[r2SCAN] Ni5Cu [P-6m2] (remark: doubtful): volume per atom = 11 Å^3/atom